{"formula": "monoclinic AgCd₂GaS₃Se", "sg": "Cm, no. 8", "xc": "LDA", "remark": "doubtful: it includes the strain energy of another functional's geometry", "ΔE_mix vs. I4̄2m AgCd₂GaS₄ and I4̄2m AgCd₂GaSe₄ [meV atom⁻¹]": 3.115}
{"formula": "monoclinic AgCd₂GaSSe₃", "sg": "Cm, no. 8", "xc": "HSE06", "remark": "doubtful: it includes the strain energy of another functional's geometry", "ΔE_mix vs. I4̄2m AgCd₂GaS₄ and I4̄2m AgCd₂GaSe₄ [meV atom⁻¹]": 3.140}